Simulation summary

Compound, Space group, System, Theory, Remark, Result
interstitial Ta in amorphous W4N, -, "seeded in the largest open-volume sites and relaxed, site-averaged", PBEsol on r²SCAN geometries, not checked against measurements; a learned potential made the glass, solution energy referenced to bulk Ta 0.20 eV
wurtzite GaN, P63mc, "Sn on Ga's site next to interstitial H, net spin 1 μB at charge +1 and 0 μB at charge 0, in a metastable form at charge 0", DD-r²SCAN, one charge is never the lowest (negative U); such values missed their lab check, "PL FWHM (0 K, hole capture, initial charge 0) 0.44 eV"
unpassivated (110) face of rutile-structured SnO2, -, "ordered monolayer of the phosphonic acid C12H24F3O3P (R-PO(OH)2 → RPO3H* + H*, R = 12,12,12-trifluorododecyl, H* on a surface anion)", BEEF-vdW on rev-vdW-DF2 geometries, "this kind of calculation missed its lab check; sensitive to the slab's thickness; at one density or more, not every molecule is bonded to the surface; at one density or more, a proton has passed between the heads, so the equation gives their average form; at one density or more, protons moved, so the layer isn't quite the equation's product", "grafting density giving the lowest per-molecule energy (of 2.33, 3.11 and 4.66) 2.33 molecules/nm²"
hydroxylated wurtzite ZnO(0001) (5.6 bridging OH/nm²), -, "surface O atom (bonded to 2 H and Zn; donating an H bond to Cl, donating an H bond to O; 0.6 Å above the adsorbate-free surface's top heavy atom) beside reacted HCl (split into Cl (on Zn) and H (on O)), adsorbate coverage of 0.92 per nm²", r²SCAN ΔSCF on r²SCAN+rVV10 geometries, "its lab check passed, but had no case like this; the slab has an unscreened polarization field; other products may be lower", relaxation contribution to the O 1s chemical shift with respect to the substrate peak 1.81 eV
"gas-phase abstraction by NH2 from Ni(acetylacetonate)2, giving Ni(CH3C(O)CHC(CH2)O)(acetylacetonate) + NH3", -, acac: acetylacetonate, ωB97X-D3(BJ), -, distance between the newly bonded N and H atoms in the second product 1.01 angstrom; MBO of the newly formed N–H bond in product 2 1.00; Hirshfeld partial charge q(N) in the second product -0.33 e
W_Se defect in a free-standing 2H-MoSe2 monolayer, -, -, r²SCAN+rVV10, "a lower bound, as the guest's own compounds aren't counted; not checked against measurements", "E_form of the neutral defect, Mo-rich, W reference: bcc bulk 5.16 eV; E_form of the neutral defect, Se-rich, W reference: bcc bulk 6.18 eV"
a shorted capacitor of tetragonal (P4mm) PbZr0.5Ti0.5O3 (001) between Al(001) electrodes, -, "16 cation planes thick, ending in (Zr,Ti)O2 below and PbO above, ordered alloy, fcc Al strained to fit the film, abrupt single-domain model, polarized toward the top interface", r²SCAN+rVV10, "the same calculation in HSE06 missed its lab check; an electrode reconstructed; carriers spilled into the film in r2SCAN+rVV10, so barriers and fields reflect a pinned band edge, not the interface", electron SBH at the interface on the tail side of the polarization vector -0.21 eV; n-type Schottky barrier with polarisation pointing towards the interface 0.87 eV; φBp at the interface where P points from the electrode into the film 3.00 eV; hole Schottky barrier height with polarization pointing toward the interface 1.93 eV
low-cristobalite SiO2(101) (single-silanol coverage: 4.9 nm⁻²), -, "band of the antisymmetric Hf-Cl stretch of Cl bonded to Hf (mixed with the torsion of OH bonded to Si; one mode per cell) at the reacting site before the step O-HfCl3* + H2 → O-HfHCl2* + HCl (earlier: HfCl4 binds at O-H and loses Cl as HCl), in-plane cell area of 1.6 nm²", r²SCAN+rVV10, "such values missed their lab check in r2SCAN+rVV10; less sure, as it couples to atoms that were held", harmonic frequency ω 366 cm-1; harmonic wavenumber after deuteration (H → D) 356 cm-1
"Li/Ta co-doped zinc-blende AlN (4.17% Li and 4.17% Ta, as fractions of cation sites)", -, "fully relaxed Al44Li2Ta2N48 supercell, one special quasi-random structure", HSE06 on r²SCAN+rVV10 geometries, not checked against measurements, relative energy (wurtzite phase = 0) 93.2 meV per formula unit
dititanium nitride, P4_2/mnm, "P diffusing interstitially, P on the N site with that atom kicked out in the ground state, along the fastest diffusion direction, [001], PH3 and H2 at 1 bar each, assuming a dilute solution and no compound formation", r²SCAN+rVV10 + harmonic transition-state theory on rescaled r²SCAN geometries and vibrations, "not checked against measurements; the lowest interstitial has a host atom off its site, which may take a high barrier to reach; in the undisturbed crystal it would dissolve less, bind to vacancies more strongly and perhaps move faster; one saddle of the network is mostly a move of host atoms, with an assumed prefactor; a lower path may have been missed; reaching this path from the most stable site may cost more; beyond the dilute limit, so only a formal value", log₁₀[Φ/(atoms m⁻¹ s⁻¹)] at 800 °C 17.1
dissociation of adsorbed HCOOH into adsorbed CHOH and O on Cl-precovered Ir(111) (7.8 Cl atoms per nm²), -, in-plane cell area 1.03 nm², RPBE//rev-vdW-DF2, "the layer rearranges into a higher form than its reference, and a lower one may exist; the search may have missed a lower arrangement of the layer", forward activation barrier from the adsorbed reactant 2.56 eV; reverse Ea relative to isolated adsorbed products 0.80 eV; energy of the activated complex relative to the reactant in the gas phase 2.61 eV
reaction Ru(chd)(CO)3* → Ru(cyclo[CH2CHCHCHCHCH])(CO)3* + H* on Ru(10-15) precovered with 5.9 O per nm², -, "1.69 nm² cell, chd: 1,3-cyclohexadiene", RPBE//rev-vdW-DF2, "the layer rearranges into a higher form than its reference, and a lower one may exist; the search may have missed a lower arrangement of the layer", energy of the activated complex relative to the reactant in the gas phase 1.66 eV
metal-ferroelectric-metal stack of (001)-oriented P4mm BaTiO3 and Pt(001) electrodes at zero bias, -, "17 cation planes thick, ending in TiO2, fcc Pt strained to fit the film, abrupt single-domain model, with Sn in place of all the outermost cations at its top interface, polarized toward the top interface, reached by spontaneous reversal from the opposite polarity", PBEsol on r²SCAN+rVV10 geometries, the same calculation in HSE06 missed its lab check, electron SBH at the interface on the tail side of the polarization vector 0.34 eV; n-type Schottky barrier with polarisation pointing towards the interface 1.30 eV; φBp at the interface where P points from the electrode into the film 1.50 eV; hole Schottky barrier height with polarization pointing toward the interface 0.54 eV
the reaction Rh(C2H4)2(Cp)* → Rh(cyclo[CCHCHCHCH])(C2H4)2* + H* on Rh(211) precovered with 7.3 CO per nm², -, 1.78 nm² cell, rev-vdW-DF2, this method missed its lab check on clean surfaces' barriers; the clean surface was searched harder than the layer; the clean surface's value is doubtful, "coverage-induced shift of the transition-state energy from its clean-surface value, both relative to the gas phase 1.40 eV"
a-InZnO (In:Zn = 1:1), -, "O atom (bonded to 2 In and 2 Zn; 3.58 Å from the defect) at interstitial H (charge -1; as H on metal; nearest metals Zn at 1.6 Å, In at 2.0 Å, Zn at 2.4 Å, Zn at 2.7 Å and Zn at 3.1 Å)", r2SCAN, "not checked against measurements; a learned potential made the glass; usually not the lowest form at this charge; includes a lasting rearrangement of the glass; without the cell's charged background, about 0.2 eV higher per unit of positive charge; with the core hole its sign may differ", "ΔEB(O 1s, initial state) with respect to the pristine-film O average 0.08 eV; defect-induced initial-state shift in the O 1s binding energy of the same atom -0.05 eV"
alpha-aluminum(III) oxide, R-3c, "Zr substituting for Al, neutral charge state with 1 unpaired electron", PBEsol, sensitive to a small gap between the defect's levels, radial force constant of the shortest Zr–O pair 16.2 eV/Å²; radial Zr–O force constant kr (2nd closest neighbouring O atom) 13.5 eV/Å²; Zr–O bond-stretching force constant k (3rd closest O atom) 12.3 eV/Å²; bond-stretching force constant k between Zr and its 4th closest O atom 7.0 eV/Å²; bond-stretching force constant k between Zr and its 5th closest O atom 4.1 eV/Å²; bond-stretching force constant k between Zr and its 6th closest O atom 6.1 eV/Å²